First-principles data

amorphous In-Ga oxide (In:Ga = 2:1), In atom (bonded to 6 O; 3.31 Å from the defect) at interstitial H (charge +1; as a hydroxyl; nearest metals In at 2.5 Å, In at 2.6 Å, In at 2.8 Å, Ga at 2.9 Å and In at 3.0 Å) by HSE06 on r²SCAN geometries (remark: such values missed their lab check, which had only other elements; a learned potential made the glass; includes a lasting rearrangement of the glass) → quadrupole coupling C_Q of ¹¹⁵In -235 MHz
amorphous indium gallium oxide with an atomic In:Ga ratio of 1:1, In atom (bonded to 5 O; to 6 O without the defect; 3.99 Å from the defect) at interstitial H (charge -1; as a hydroxyl; nearest metals Ga at 2.6 Å, In at 2.6 Å, In at 2.6 Å, Ga at 3.1 Å and In at 3.2 Å) by DFT (r2SCAN) (remark: such values missed their lab check, which had only other elements; a learned potential made the glass; it may ionize in a larger cell; metals trap two of the electrons, and in HSE06 such forms are almost never as stable as charge +1; includes a lasting rearrangement of the glass) → quadrupole coupling C_Q of ¹¹⁵In 292 MHz, field-gradient asymmetry η 0.56
amorphous indium zinc oxide with an atomic In:Zn ratio of 2:1, In atom (bonded to 6 O; 3.71 Å from the defect) at an O vacancy holding one H (charge -1; as H on metal; the missing O was bonded to 4 In; nearest metals In at 2.0 Å, In at 2.2 Å, In at 2.3 Å, In at 2.6 Å and Zn at 3.5 Å) by HSE06 on r²SCAN geometries (remark: such values missed their lab check, which had only other elements; a learned potential made the glass; it may ionize in a larger cell; metals trap two of the electrons, and in HSE06 such forms are almost never as stable as charge +1; the sign means little, as η is near 1) → quadrupole coupling C_Q of ¹¹⁵In 111 MHz
amorphous indium gallium oxide with an atomic In:Ga ratio of 1:2, In atom (bonded to 5 O at 2.05 to 2.28 Å), quenched structure 3, no defects by r²SCAN with semicore states (remark: such values missed their lab check, which had only other elements; a learned potential made the glass) → quadrupole coupling C_Q of ¹¹⁵In -305 MHz